Calculated properties

[LDA] rhombohedral ordered ZnS0.4Se0.4Te0.2 in R3m (remark: doubtful: the gap is so narrow that the bands may be inverted): hole mass (harmonic mean over directions) = 0.235 m_e
[r2SCAN+D3(BJ)] rhombohedral ordered In0.2Ga0.2Al0.6Sb in R3m: hole mass (harmonic mean over directions) = 0.146 m_e